1. Cu6InSn (P4/mmm, #123), +1% biaxial strain in the (001) plane, other dimensions held: PBE+D3(BJ) DOS near EF (about ±0.2 eV) 0.297 states/eV per atom, average in-plane stress (tensile positive) 2.600 GPa
2. Ga4AlP5 (R3m, #160), +4.5% shear strain between [11-20] and [1-100]: DFT-r2SCAN effective mass of electrons 0.38 mₑ
3. Na4MnN2S (P4/mmm, #123), at 4.5 GPa: DFT-r2SCAN ΔV/V0 -6.408 %
4. Si (C2/m), +2.4% uniaxial strain along [100]: GFN1-xTB (tight binding) calculated minimum direct energy gap 0.471 eV; vs observed: unstrained Si (Fd-3m): smallest direct gap 3.4 eV (298 K, at Γ)